Simulation summary

With PBE, we obtain for NiAs-type MnSe (P63/mmc) (+3% biaxial strain in the (0001) plane) (remark: without LO-TO splitting) a top optical phonon of 187 cm-1.
With r2SCAN, we obtain for trigonal In₂GaP₂Bi (#156) (-0.5% biaxial strain in the (0001) plane) a volume of 27 Å³/atom.